DFT results

When Be-doped rock-salt MgO (1 Be replacing Mg in 16 formula units) ((111) film clamped to the lattice of VN, space group Cm, pseudocubic axes a ≤ b ≤ c) is calculated with DFT-PBEsol (remark: the same calculation in PBEsol on the r2SCAN+rVV10 structure missed its lab check), the aa component of the electronic dielectric tensor is 3.16, the high-frequency dielectric constant along b is 3.16 and the c-axis electronic dielectric constant is 3.16.

We ran PBEsol on r²SCAN+rVV10 geometries on the perovskite phase of CaTiO3 (-2% biaxial strain in the (110) film plane, Pnma symmetry, axes of the pseudocubic cell with a ≤ b) (remark: this method missed its lab check) and found that its aa component of the electronic dielectric tensor is 6.25, its high-frequency dielectric constant along b is 6.25 and its c-axis electronic dielectric constant is 6.29.

When the perovskite phase of LaScO3 ((001) epitaxial film at a biaxial misfit strain of +2%, P21/m phase, pseudocubic axes chosen so that a ≤ b) is calculated with PBEsol on r²SCAN+rVV10 geometries (remark: this method missed its lab check), the aa component of the electronic dielectric tensor is 4.97, the high-frequency dielectric constant along b is 5.12 and the c-axis electronic dielectric constant is 5.12.

When the perovskite phase of BaTiO3 ((110) thin film at a biaxial misfit strain of +2%, Cm symmetry, a ≤ b in pseudocubic notation) is calculated with DFT-PBEsol (remark: the same calculation in PBEsol on the r2SCAN+rVV10 structure missed its lab check), the aa component of the electronic dielectric tensor is 5.77, the high-frequency dielectric constant along b is 5.77 and the c-axis electronic dielectric constant is 5.57.

We ran PBEsol on r²SCAN+rVV10 geometries on TiO2 in the rutile structure with Ti partially replaced by Mg and W (1 and 1, respectively, in 8 formula units) (minimum-energy configuration among those examined, no residual stress, sp. gr. P1, rutile parent-cell axes (a ≤ b)) (remark: this method missed its lab check) and found that its aa component of the electronic dielectric tensor is 6.59, its high-frequency dielectric constant along b is 6.60 and its c-axis electronic dielectric constant is 7.18.

We ran PBEsol on r²SCAN+rVV10 geometries on the perovskite phase of SrTiO3 ((110) film commensurately strained to SrMoO3, P1 symmetry, pseudocubic coordinates with a ≤ b) (remark: this method missed its lab check; its symmetry isn't settled) and found that its aa component of the electronic dielectric tensor is 6.08, its high-frequency dielectric constant along b is 6.05 and its c-axis electronic dielectric constant is 5.85.

We ran DFT-PBEsol on anatase-phase TiO2 in which 1 Sc and 1 Sb replace Ti atoms in a cell of 8 formula units (most stable configuration found, fully relaxed cell, Cm symmetry, parent anatase axes a ≤ b) (remark: the same calculation in PBEsol on the r2SCAN+rVV10 structure missed its lab check) and found that its aa component of the electronic dielectric tensor is 6.05, its high-frequency dielectric constant along b is 5.94 and its c-axis electronic dielectric constant is 5.62.

We ran PBEsol on r²SCAN+rVV10 geometries on Be-doped rock-salt MgO (1 Be replacing Mg in 16 formula units) ((001) film clamped to the lattice of TiN, space group Cm, pseudocubic axes a ≤ b) (remark: this method missed its lab check) and found that its aa component of the electronic dielectric tensor is 3.21, its high-frequency dielectric constant along b is 3.21 and its c-axis electronic dielectric constant is 3.17.

When perovskite SrTiO3 with 1 Mg_Ti and 2 Nb_Ti substitutions in 4 formula units (zero-stress geometry in P1, lowest-energy atomic arrangement found, axes chosen so that a_pc ≤ b_pc ≤ c_pc) is calculated with DFT-PBEsol (remark: the same calculation in PBEsol on the r2SCAN+rVV10 structure missed its lab check), the aa component of the electronic dielectric tensor is 5.11, the high-frequency dielectric constant along b is 5.08 and the c-axis electronic dielectric constant is 5.07.

When anatase TiO2 with 1 Ta for Ti and 1 N for O in 16 formula units (lowest arrangement found, stress-free, space group Pm, the ideal anatase cell's axes a ≤ b) is calculated with DFT-PBEsol (remark: the same calculation in PBEsol on the r2SCAN+rVV10 structure missed its lab check), the aa component of the electronic dielectric tensor is 6.79, the high-frequency dielectric constant along b is 7.05 and the c-axis electronic dielectric constant is 6.32.

We ran DFT (LDA) on anatase TiO2 co-doped with 1 Y on Ti and 1 Cl on O sites per 8 formula units (stress-free P1 structure, lowest-energy arrangement identified, parent anatase axes, a ≤ b) (remark: the same calculation in PBEsol on the r2SCAN+rVV10 structure missed its lab check; functionals give different space groups) and found that its aa component of the electronic dielectric tensor is 6.35, its high-frequency dielectric constant along b is 6.17 and its c-axis electronic dielectric constant is 5.95.

When a (001) superlattice of anatase TiO2 and SnO2 (1 and 1 cation planes in turn, stress-free, space group I-4m2, the ideal anatase cell's axes a ≤ b) is calculated with DFT (LDA) (remark: the same calculation in PBEsol on the r2SCAN+rVV10 structure missed its lab check), the aa component of the electronic dielectric tensor is 5.44, the high-frequency dielectric constant along b is 5.44 and the c-axis electronic dielectric constant is 5.06.

We ran PBEsol on r²SCAN+rVV10 geometries on the perovskite phase of SrZrO3 (+2% biaxial strain in the (110) film plane, Pnma symmetry, axes of the pseudocubic cell with a ≤ b) (remark: this method missed its lab check) and found that its aa component of the electronic dielectric tensor is 4.68, its high-frequency dielectric constant along b is 4.68 and its c-axis electronic dielectric constant is 4.66.

When perovskite BaSnO3 ((001) film at -2% biaxial strain, space group I4/mcm, pseudocubic axes a ≤ b) is calculated with DFT-PBEsol (remark: the same calculation in PBEsol on the r2SCAN+rVV10 structure missed its lab check), the aa component of the electronic dielectric tensor is 4.84, the high-frequency dielectric constant along b is 4.84 and the c-axis electronic dielectric constant is 4.92.

We ran DFT (LDA) on rutile-type TiO2 with 1 substitutional Sc on the Ti sublattice and 1 interstitial Li per 8-formula-unit cell (stress-free P-1 cell, most stable ordering found, in the frame of the ideal rutile cell with a ≤ b) (remark: the same calculation in PBEsol on the r2SCAN+rVV10 structure missed its lab check) and found that its aa component of the electronic dielectric tensor is 6.43, its high-frequency dielectric constant along b is 6.67 and its c-axis electronic dielectric constant is 7.72.

We ran DFT-PBEsol on perovskite BaTiO3 with 1 Sc_Ti and 1 Ta_Ti substitutions in 8 formula units (lowest-energy config. found, stress = 0, SG Cm, pseudocubic a ≤ b ≤ c) (remark: the same calculation in PBEsol on the r2SCAN+rVV10 structure missed its lab check) and found that its aa component of the electronic dielectric tensor is 5.76, its high-frequency dielectric constant along b is 5.76 and its c-axis electronic dielectric constant is 5.51.